DFT results

We ran r²SCAN+rVV10 with HSE06 band edges on Ba vacancy in Ba3Sn2P4 (P21/c) (site 4e at 0.23 0.06 0.55, in the growth that favours it most) (remark: further charges may be stable) and found that its formation energy for E$_{F}$ in the middle of the band gap is 2.39 eV. We ran r²SCAN with HSE06 band edges on V$_{O}$ in Mg$_{2}$ZnO$_{3}$ (Cmc2$_{1}$) (Wyck. 4a, frac. coords. 0 0.33 0.89, most defect-favoring growth limit) (remark: further charges may be stable) and found that its formation energy for E$_{F}$ in the middle of the band gap is 1.76 eV.